First-principles data

AgAuO [Cmme], Ni_Au, 1 in 8
functional: PBEsol
net spin moment of the cell: 0.926 μB
largest spin moment on one atom: 0.662 μB

Pt3TeSe5 [P3m1], Cl substituting for Se (site 4 of 5), 20% Cl
functional: r²SCAN
density of states within about 0.4 eV of the Fermi level: 0.417 states/eV per atom

SnGe2N4 [P21/m]
functional: PBE
remark: doubtful: it includes the strain energy of another functional's geometry
formation energy: 0.12 eV/atom

hexagonal zinc monoselenide, (10-10) face, 3.4 Å film
functional: HSEsol
electron affinity: 3.03 eV
observed: ZnSe (cubic, F-43m): electron affinity = 4.09 eV